Calculated properties

HfZrSn2S8 in P2/m by PBEsol0 → calculated electronic band gap 1.64 eV
orthorhombic Zn3STe2 in C222 by HSE06 → calculated electronic band gap 1.20 eV
monoclinic ScBiO3 in Cc by PBEsol → calculated electronic band gap 2.62 eV
orthorhombic Li5NI2 in Immm by PBEsol+D3(BJ) → calculated electronic band gap 2.38 eV
triclinic C10H9BrN2O in P-1 by rVV10 → calculated electronic band gap 2.82 eV
rhombohedral Pb3HgZn3S7 in R3m by HSE06 → calculated electronic band gap 1.32 eV
BNH2 in P43212 by HISS → calculated electronic band gap 6.89 eV
tetragonal AuZrP2 in P4/nmm, on the lattice of CuZrP2 by MS-B86bl → calculated electronic band gap 0.00 eV
rhombohedral TiWCSi in R3m, +1.2% biaxial strain in the (0001) plane by HSE06 → calculated electronic band gap 0.00 eV
rhombohedral HgZn3S2Se2 in R3m by HSE06 → calculated electronic band gap 1.15 eV
hexagonal Fe4InGaN2 in P-6m2 by LDA → calculated electronic band gap 0.00 eV
SnSi2 in Pmna, +3% uniaxial strain along [010], other dimensions held by HSE06 → calculated electronic band gap 0.00 eV
hexagonal AlSn in P-6m2 by HSE06 → calculated electronic band gap 0.00 eV
scheelite-type calcium selenate by HSE06@PBE → calculated electronic band gap 5.47 eV
tetragonal Mn2Fe5Co in P4mm by HSE06 → calculated electronic band gap 0.00 eV
Ti5RuFe4 in P4/mmm, +2.4% uniaxial strain along [110], other dimensions held by LDA → calculated electronic band gap 0.00 eV
Ta2MnPd9 in I4/mmm, -1.2% uniaxial strain along [100] by PBEsol (remark: not the ground state) → calculated electronic band gap 0.00 eV
cubic AgTlGeF6 in F-43m, on the lattice of NaTlGeF6 by HSE06@PBE → calculated electronic band gap 4.91 eV
rhombohedral CaYSe2 in R-3m by PBEsol → calculated electronic band gap 0.00 eV
TiRuNiSi3 in Pm by r2SCAN → calculated electronic band gap 0.00 eV
orthorhombic GaBN2 in Aem2, at 4 GPa by GW (G₀W₀@PBE) → calculated electronic band gap 3.42 eV
tetragonal dicobalt boride (Co2B) in I4/mcm, +1% uniaxial strain along [110] by HSE12s (remark: doubtful: it relaxed to a cell whose proportions differ from the given one's by over 8%) → calculated electronic band gap 0.00 eV; vs measured: unstrained Co2B (I4/mcm): band gap = 0 eV (a metal, no gap)
orthorhombic GaAlBi2 in Pmm2, +1.5% biaxial strain in the (001) plane by BEEF-vdW → calculated electronic band gap 0.00 eV
monoclinic AlGa3S4I4 in Cm by evGW@r²SCAN → calculated electronic band gap 3.49 eV